First-principles data

Task: estimate the PBEsol, fully quasi-harmonic result for rhombohedral Br₂ILi₂Pr (space group R3m).
Answer: PBEsol orientation-averaged coefficient of linear thermal expansion α at room temperature in the full quasiharmonic approximation 42.3 ×10⁻⁶ K⁻¹

Q: What does PBEsol give for tetragonal LaSi₃Tc (space group I4mm)?
A: The PBEsol orientation-averaged coefficient of linear thermal expansion α at room temperature in the full quasiharmonic approximation is 8.9 ×10⁻⁶ K⁻¹ and the degree of compensation of positive thermal expansion by NTE modes at room temperature, calculated with PBEsol is 0.0 %.

Q: What does PBEsol, fully quasi-harmonic give for tetragonal AcAlCaO₄ (space group I4mm)?
A: The PBEsol orientation-averaged coefficient of linear thermal expansion α at room temperature in the full quasiharmonic approximation is 11.3 ×10⁻⁶ K⁻¹.

Task: estimate the PBEsol result for cubic Os₄RaSb₁₂ (space group Im3̄).
Answer: PBEsol orientation-averaged coefficient of linear thermal expansion α at room temperature in the full quasiharmonic approximation 8.4 ×10⁻⁶ K⁻¹ and degree of compensation of positive thermal expansion by NTE modes at room temperature, calculated with PBEsol 1 %

Q: What does PBEsol give for skutterudite nickel triphosphide?
A: The PBEsol orientation-averaged coefficient of linear thermal expansion α at room temperature in the full quasiharmonic approximation is 7.9 ×10⁻⁶ K⁻¹ and the degree of compensation of positive thermal expansion by NTE modes at room temperature, calculated with PBEsol is 0.0 %.

Q: What does PBEsol, fully quasi-harmonic give for tetragonal Bi₂InNa (space group P4/mmm)?
A: The PBEsol orientation-averaged coefficient of linear thermal expansion α at room temperature in the full quasiharmonic approximation is 33.7 ×10⁻⁶ K⁻¹.

Task: estimate the PBEsol, fully quasi-harmonic result for tetragonal BBeZr (space group I4₁md).
Answer: PBEsol orientation-averaged coefficient of linear thermal expansion α at room temperature in the full quasiharmonic approximation 6.7 ×10⁻⁶ K⁻¹

Q: What does PBEsol, fully quasi-harmonic give for tetragonal As₂BeSi₂ (space group I4̄m2)?
A: The PBEsol orientation-averaged coefficient of linear thermal expansion α at room temperature in the full quasiharmonic approximation is 4.0 ×10⁻⁶ K⁻¹.

Task: estimate the PBEsol, fully quasi-harmonic result for cubic HoTl (space group Pm3̄m).
Answer: PBEsol orientation-averaged coefficient of linear thermal expansion α at room temperature in the full quasiharmonic approximation 18.4 ×10⁻⁶ K⁻¹

Task: estimate the PBEsol result for hexagonal SnZr₇ (space group P6̄m2).
Answer: PBEsol orientation-averaged coefficient of linear thermal expansion α at room temperature in the full quasiharmonic approximation 8.2 ×10⁻⁶ K⁻¹ and degree of compensation of positive thermal expansion by NTE modes at room temperature, calculated with PBEsol 1 %

Q: What does PBEsol give for Pd2Ga (space group Pnma)?
A: The PBEsol orientation-averaged coefficient of linear thermal expansion α at room temperature in the full quasiharmonic approximation is 13.2 ×10⁻⁶ K⁻¹ and the degree of compensation of positive thermal expansion by NTE modes at room temperature, calculated with PBEsol is 0.0 %.

Q: What does PBEsol, fully quasi-harmonic give for rhombohedral niobium diboride (NbB₂) (space group R3̄m)?
A: The PBEsol orientation-averaged coefficient of linear thermal expansion α at room temperature in the full quasiharmonic approximation is 4.6 ×10⁻⁶ K⁻¹.
In the lab, NbB2 (P6/mmm) shows a linear thermal expansion coefficient of 8 10⁻⁶/K.

Task: estimate the PBEsol result for MoAlSi (space group P3212).
Answer: PBEsol orientation-averaged coefficient of linear thermal expansion α at room temperature in the full quasiharmonic approximation 7.5 ×10⁻⁶ K⁻¹ and degree of compensation of positive thermal expansion by NTE modes at room temperature, calculated with PBEsol 0.0 %
In the lab, MoAlSi (TaSi2 type, P6222) shows a linear thermal expansion coefficient of 8.9 10⁻⁶/K (along a, mean up to 800 C, X-ray lattice parameters).

Q: What does PBEsol give for hexagonal nickel monohydride (NiH) (space group P6₃/mmc)?
A: The PBEsol orientation-averaged coefficient of linear thermal expansion α at room temperature in the full quasiharmonic approximation is 19.9 ×10⁻⁶ K⁻¹ and the degree of compensation of positive thermal expansion by NTE modes at room temperature, calculated with PBEsol is 0.0 %.

Task: estimate the PBEsol result for cubic La₃Th₅ (space group Im3̄m).
Answer: PBEsol orientation-averaged coefficient of linear thermal expansion α at room temperature in the full quasiharmonic approximation 12.8 ×10⁻⁶ K⁻¹ and degree of compensation of positive thermal expansion by NTE modes at room temperature, calculated with PBEsol 0.0 %

Task: estimate the PBEsol result for tetragonal BaCu₂O₅Sm (space group P4/mmm).
Answer: PBEsol orientation-averaged coefficient of linear thermal expansion α at room temperature in the full quasiharmonic approximation 13.5 ×10⁻⁶ K⁻¹ and PBEsol share of the thermal expansion from γ > 0 modes offset by γ < 0 modes at room temperature 0.0 %

Task: estimate the PBEsol, fully quasi-harmonic result for tetragonal PaRe₂ (space group I4₁/amd).
Answer: PBEsol orientation-averaged coefficient of linear thermal expansion α at room temperature in the full quasiharmonic approximation 4.7 ×10⁻⁶ K⁻¹

Task: estimate the PBEsol result for cubic BMgPbPd₆ (space group F4̄3m).
Answer: PBEsol orientation-averaged coefficient of linear thermal expansion α at room temperature in the full quasiharmonic approximation 13.1 ×10⁻⁶ K⁻¹ and degree of compensation of positive thermal expansion by NTE modes at room temperature, calculated with PBEsol 0.0 %

Q: What does PBEsol give for Li3In (space group Fm-3m)?
A: The PBEsol orientation-averaged coefficient of linear thermal expansion α at room temperature in the full quasiharmonic approximation is 39.7 ×10⁻⁶ K⁻¹ and the degree of compensation of positive thermal expansion by NTE modes at room temperature, calculated with PBEsol is 0.0 %.

Task: estimate the PBEsol result for orthorhombic B₄RhY (space group Cmmm).
Answer: PBEsol orientation-averaged coefficient of linear thermal expansion α at room temperature in the full quasiharmonic approximation 6.6 ×10⁻⁶ K⁻¹ and degree of compensation of positive thermal expansion by NTE modes at room temperature, calculated with PBEsol 0.0 %

Q: What does PBEsol, fully quasi-harmonic give for Ho3MgC (space group Pm-3m)?
A: The PBEsol orientation-averaged coefficient of linear thermal expansion α at room temperature in the full quasiharmonic approximation is 8.1 ×10⁻⁶ K⁻¹.

Task: estimate the PBEsol result for tetragonal Hg₃RhTm₄ (space group P4/mmm).
Answer: PBEsol orientation-averaged coefficient of linear thermal expansion α at room temperature in the full quasiharmonic approximation 17.8 ×10⁻⁶ K⁻¹ and PBEsol share of the thermal expansion from γ > 0 modes offset by γ < 0 modes at room temperature 0.0 %

Q: What does PBEsol give for cubic DyTl (space group Pm3̄m)?
A: The PBEsol orientation-averaged coefficient of linear thermal expansion α at room temperature in the full quasiharmonic approximation is 19.0 ×10⁻⁶ K⁻¹ and the adiabatic compression heating coefficient at room temperature calculated with PBEsol is 9.3 K/GPa.

Q: What does PBEsol, fully quasi-harmonic give for cubic Mo₂PaTa (space group Fm3̄m)?
A: The PBEsol orientation-averaged coefficient of linear thermal expansion α at room temperature in the full quasiharmonic approximation is 8.2 ×10⁻⁶ K⁻¹.